DFT results

Co4Ag5Sn3 in P3m1 | PBE | density of states within about 0.4 eV of the Fermi energy 0.765 states/eV per atom | near-EF spin polarization -50.70 % | highest spin magnetic moment among all atomic sites 1.746 Bohr magnetons
chalcopyrite ZnSiP2 | PBE | mean atomic volume 19.4 A^3/atom
MoS2, two-dimensional crystal, +0.5% biaxial strain in its plane | HSE06 | calculated min. direct gap 2.245 eV
KLiH2O2 in Pm, -1% biaxial strain in the (100) plane | SevenNet-l3i5 (machine-learned potential) | mean atomic volume 13.2 A^3/atom